Simulation summary

one N atom replacing one O atom in a-InGaZnO$_{4}$ cooled at a rate of 3 K ps⁻¹, at an O site originally bonded to Zn at 1.97 Å, In at 2.10 Å, In at 2.27 Å, In at 2.45 Å by HISS (remark: a learned potential made the glass; not checked against measurements, and a related check on crystals missed; one site in one model) -> trap depth E$_{c}$ − E$_{t}$ (+1/-1) 1.31 eV, trap level E$_{t}$ − E$_{v}$ (+1/-1) 2.19 eV
As(SiH$_{3}$)$_{3}$(g) dissociating to As(SiH$_{3}$)$_{2}$(g) and SiH$_{3}$(g) by B2GP-PLYP-D3(BJ)//ωB97X-D3(BJ) (remark: not checked against measurements) -> bond cleavage energy at 0 K 2.88 eV
elementary step MoO$_{2}$(HBr)NBr* → MoO$_{2}$NBr* + HBr* on the Mo/N termination of β-Mo$_{2}$N(001) by rev-vdW-DF2 (remark: this method puts whole depositions too far uphill) -> ΔE$_{rxn}$ (species adsorbed separately) -0.28 eV
HF/m-HfO$_{2}$($\bar{1}$11) at a coverage of 0.8 HF per nm², starting from the clean surface, 1.31 nm² cell by r²SCAN+rVV10 (remark: a rebuilt layer, which a real surface needn't reach) -> highest occupied energy level of the slab with respect to vacuum -6.70 eV, CBM of the slab vs. vacuum -2.21 eV
dicobalt hexacarbonyl tert-butylacetylene adsorbed on bare RuAl(110), coverage 1.00 per nm², reacted: split into Co2C10H9O4 (on Al and Ru), 2 × CO (on Ru) and H (on Ru), 1 C-H and 2 Co-C bonds opened by rev-vdW-DF2 (remark: the same calculation in r2SCAN+rVV10 missed its lab check; other products may be lower) -> adsorption energy with surface reaction, referenced to the gas-phase molecule (exothermic negative) -7.25 eV
gallium-doped Al$_{0.75}$Sc$_{0.25}$N, hexagonal BN-like polymorph with planarity enforced, 8.33% cation-site doping, clamped to the wurtzite phase's (0001) plane at +1% biaxial strain, one quasi-random Al32Sc12Ga4N48 cell by r²SCAN+rVV10 -> effective coordination number around Al 3.7, mean bond length around Al 1.873 Å, effective coordination number around Ga 3.5, mean bond length around Ga 1.892 Å, effective coordination number around Sc 4.5, mean bond length around Sc 2.053 Å
gas-phase ion-pair formation e⁻ + InCl3(NMe3) → InCl3⁻ + NMe3⁺ + e⁻ by ωB97M-V//ωB97X-D3(BJ) (remark: not checked against measurements) -> thermochemical reaction threshold ΔE(0 K) 6.88 eV
breaking of the Si–O linkage by the HF$_{2}$⁻ ion in water for phosphosilicate glass modeled as the SiF$_{3}$-OPO(OH)$_{2}$ cluster, 3 further explicit waters, etchant at 1 mol/L, associative path by ωB97M-V/C-PCM//B3LYP-D4 (remark: this method missed its lab check) -> relative Gibbs energy of the pre-reactive complex (25 °C, separated reactants as zero) -7.9 kJ mol⁻¹, activation free energy ΔG‡ from the isolated reactants to TS1 at 25 °C (H transfer with formation of the Si-O bond) -15.4 kJ mol⁻¹, relative Gibbs energy of intermediate 1 (adduct, 25 °C, separated reactants = 0) -41.2 kJ mol⁻¹, free energy of the second transition state (2 hydrogen transfers) with respect to the isolated reactants at 25 °C -31.5 kJ mol⁻¹, second-intermediate free energy referenced to the free reactants (adduct, 25 °C) -30.3 kJ mol⁻¹, free energy of TS3 with respect to the isolated reactants at 25 °C for Si–F bond formation with 3 hydrogen transfers -28.3 kJ mol⁻¹
Cu(acac)2 adsorbed on Al-terminated θ-CuAl2(001) precovered with 1.1 acac per nm², 1.83 nm² cell, acac: acetylacetonate by rev-vdW-DF2 (remark: it may split as it lands) -> shortest copper-copper bond from adsorbate to surface 2.38 Å, shortest Cu–Al bond length between adsorbate and surface 2.51 Å, shortest C–Al bond length between adsorbate and surface 2.09 Å, shortest O–Al bond length between adsorbate and surface 1.83 Å, largest C-C bond length inside the adsorbate 1.52 Å, maximum C–O bond distance in the adsorbate 1.52 Å
Ge(SiH$_{3}$)(OH)$_{2}$-SiH$_{3}$ + H$_{2}$O$_{2}$ reaction in water (Ge–Si bond oxidation, cluster model of SiGe), 2 further explicit waters, etchant at 1 mol/L, an alternative to the lowest path found, multistep oxidation by ωB97M-V/SMD//B3LYP-D4 (remark: this method missed its lab check; ωB97M-V's barriers for Ge and SiGe are far above those from measured etch rates) -> overall free-energy barrier ΔG‡ (25 °C, largest climb from the reactants or any earlier minimum) 86.2 kJ mol⁻¹
gaseous AlH2(SMe), name: dihydrido(methanethiolato)aluminium by r²SCAN-D4//ωB97X-D3(BJ) (remark: not checked against measurements) -> first vertical ionization energy 9.37 eV, AIE 8.94 eV, EA_ad 0.55 eV, vertical detachment energy of the anion 1.32 eV
C2H4 adsorbed on W(110) by rev-vdW-DF2 -> shortest C–W bond length between adsorbate and surface 2.18 Å, shortest H–W bond length between adsorbate and surface 2.02 Å, maximum C–H bond distance in the adsorbate 1.17 Å, intramolecular C–C bond length of the adsorbed species 1.52 Å
decomposition of chemisorbed or physisorbed CH$_{3}$C(CH)CH$_{2}$ to surface-bound CH$_{3}$C(CH)CH and H on Al/Rh-terminated RhAl(110) by r²SCAN+rVV10//rev-vdW-DF2 (remark: the same calculation in rev-vdW-DF2 missed its lab check) -> forward activation barrier from the adsorbed reactant 0.59 eV
wurtzite ZnO (P63mc), Se on O's site, charge +1, spin 1/2, about C1 symmetry, nucleus: Zn with 3 O at 1.92 to 1.93 Å and 1 Se at 2.49 Å, 2.49 Å from the atom with the most spin by PBEsol on HSE06 geometries (remark: the isotropic part lacks core polarization) -> isotropic part of the zinc-67 hyperfine coupling -10.7 MHz, Zn-67 anisotropic HFCC A$_{dip}$ (A∥ = A$_{iso}$ + 2A_dip) 3.31 MHz
2H-WSe$_{2}$, vacancy on the Se sublattice neighboring interstitial H, 2H polytype, at the measured lattice, charge +1, C3v symmetry, local vibrational mode: the 2nd highest of 2, 2-fold degenerate by HSE -> harmonic frequency 837 cm^-1
Ru (P6$_{3}$/mmc), P substitutional by RPBE (remark: not checked against measurements) -> ΔE$_{f}$ relative to the most stable P site 0.00 eV
gaseous AlMe2(SMe)⁺, doublet, cation of: (methanethiolato)dimethylaluminium by ωB97X-D3(BJ) -> center–ligand internuclear distance R(Al–C) 1.915 Å, r(Al-S) 2.400 Å, ∠C–Al–C 144 deg, smallest carbon–aluminum–sulfur angle 108 deg, ∠(C–Al–S)_max 109 deg
clean (100) face of silicon with p(2×2)-ordered buckled dimers, gain peak (mostly the umbrella of CH3 bonded to C) in the infrared difference spectrum (after less before, reacting groups only, field normal to the surface, 20 cm-1 line width) of the step Hf(NEtMe)4 → Hf(NEtMe)3* + NEtMe*, 1.2 nm² cell by r²SCAN+rVV10 (remark: not checked against measurements; this method's intensities are noisy on Si and Ge, and weak ones by twofold or more; the product may have lower forms) -> per-cell gain in infrared absorption intensity, given as that of one equally tall line 16 km/mol
Al3Sc (Pm-3m), Ir on Sc's site by r²SCAN -> q$_{Bader}$(Ir) -3.75 e, local magnetic moment on Ir 0.0 Bohr magnetons, relaxation volume -2.4 Å³, nearest Ir–Al separation 2.47 Å
rutile TiO2 (P42/mnm), Pt on Ti's site by DD-RSH-CAM (remark: a charge may not be stable) -> zero-phonon line energy E$_{ZPL}$ for capture of an electron by the defect with charge +1 3.03 eV, Franck-Condon shift d$_{FC}$ for capture of an electron by a center of charge +1 1.20 eV, mean phonon energy ħω for electron capture at q = +1 59 meV, lower bound on the Huang–Rhys factor S for electron capture in charge state +1 20.2, classical barrier height E$_{b}$ for radiationless electron capture at defect charge +1 0.70 eV, emission maximum assuming radiative electron capture by a center of charge +1 1.84 eV
an extra Pd atom in amorphous Ta4N5, relaxed from the largest voids, mean over sites by PBEsol on r²SCAN geometries (remark: not checked against measurements; a learned potential made the glass; the glass settled further at some sites) -> heat of solution relative to bulk Pd 0.35 eV
HF on the silicon-terminated (021) surface of C49-phase TiSi$_{2}$ (lattice parameters a < c < b) by rev-vdW-DF2 (remark: this method missed its lab check) -> E$_{ad}$ (negative = bound) -0.25 eV
amorphous Si4O5N2, one He atom by rev-vdW-DF2 on r²SCAN+rVV10 geometries (remark: not checked against measurements; a learned potential made the glass) -> solution energy E$_{sol}$ at the lowest-energy site (gas-phase reference, negative = bound, median over 5 simulation cells) -0.05 eV
C2H2 adsorbed on Al/Co-terminated CoAl(110) by detailed balance with unit sticking on optB88-vdW//rev-vdW-DF2 (remark: the same calculation in rev-vdW-DF2 missed its lab check on binding energies) -> desorption rate constant at 200 °C, log10(k/s⁻¹) -13.3, desorption rate constant at 300 °C, log10(k/s⁻¹) -8.0, desorption rate constant at 400 °C, log10(k/s⁻¹) -4.3
O vacancy plus 2 extra F atoms near the interface between (001)-oriented bixbyite In$_{2}$O$_{3}$ and an amorphous Al$_{2}$O$_{3}$ overlayer, 7.3 Å into the bixbyite In2O3 from interface 1 by HISS (remark: one site in one model; not checked against measurements) -> E$_{B}$ (positive = exothermic binding) from 2 atomic F, same charge 0 on both sides of the reaction 9.76 eV, binding energy (positive if bound) relative to 2 free F atoms (Fermi level at the VBM of bixbyite In2O3) 3.03 eV, binding energy (positive if bound) relative to 2 free F atoms (Fermi level at mid-gap of bixbyite In2O3) 6.58 eV, binding energy (positive if bound) relative to 2 free F atoms (Fermi level at the CBM of bixbyite In2O3) 9.76 eV
the reaction RhCl(PF3)* → Rh(PF3)* + Cl* on Rh(211) by harmonic transition-state theory on rev-vdW-DF2 (remark: this method missed its lab check on barriers) -> log₁₀ of the forward rate constant k$_{f}$ (s⁻¹) at 200 °C 12.4, log₁₀ of the forward rate constant k$_{f}$ (s⁻¹) at 300 °C 12.4, log₁₀ of the forward rate constant k$_{f}$ (s⁻¹) at 400 °C 12.4, log10 k$_{b}$ (s⁻¹ per site, unit coverages) at 300 °C 10.8
gas-phase dissociation SnMe2(OMe)2⁻ → SnMe2(OMe)⁻ + OCH3 by ωB97M-V//ωB97X-D3(BJ) (remark: not checked against measurements) -> fragmentation energy at 0 K 1.64 eV
gas-phase reaction BMe2(NEtMe) → BHMe2 + MeN=CHMe by transition-state theory on CCSD(T)//PBE0-D3(BJ) (remark: not checked against measurements) -> log10 k∞ (s⁻¹) at 200 °C -13.2, log10 k∞ (s⁻¹) at 300 °C -8.6, log10 k∞ (s⁻¹) at 400 °C -5.3
clean NiAl(110) surface, surface Al atom (bonded to 6 Ni and 4 Al, and to Se of the adsorbate; level with the adsorbate-free surface's top heavy atom; one of 2 alike) beside reacted H2Se (split into Se (on Al and Ni) and 2 × H (on Ni)), coverage 1.08 per nm² by r²SCAN on r²SCAN+rVV10 geometries (remark: other products may be lower) -> Bader atomic charge q(Al) in the electronic ground state 1.68 e, QTAIM charge of Al in the presence of the core hole, including the hole's charge 0.17 e
W on Se's site in free-standing monolayer WSSe (Janus 2H) by rev-vdW-DF2 -> most stable charge state for E$_{F}$ at midgap 0.00 e
aqueous cleavage of the Si-F bond of Si(OSiH3)3-F (a cluster model of fluorinated SiO2) by water (helped by NH4⁺), 3 further explicit waters, etchant at 1 mol/L, associative path by ωB97M-V/C-PCM//B3LYP-D4 (remark: this method missed its lab check) -> relative Gibbs energy of the pre-reactive complex (25 °C, separated reactants as zero) 42.6 kJ mol⁻¹, Gibbs free energy change at 25 °C from the separated reactants to transition state 1 (Si-O bond-forming step) 58.1 kJ mol⁻¹, relative Gibbs energy of intermediate 1 (adduct, 25 °C, separated reactants = 0) 52.5 kJ mol⁻¹, second-intermediate free energy referenced to the free reactants (adduct, 25 °C) 83.5 kJ mol⁻¹, Gibbs free energy of TS3 (Si-F bond cleavage) relative to the separated reactants at 25 °C 98.6 kJ mol⁻¹, relative Gibbs energy of the post-reaction complex (25 °C, separated reactants as zero) 49.2 kJ mol⁻¹
3C-SiC, substitutional Co impurity at the Si site by G₀W₀@r²SCAN + r²SCAN relaxation energies (remark: less sure for a partly filled d or f shell; not converged with the cell's size; not checked against measurements) -> trap level E$_{t}$ − E$_{v}$ (+1/0) 1.48 eV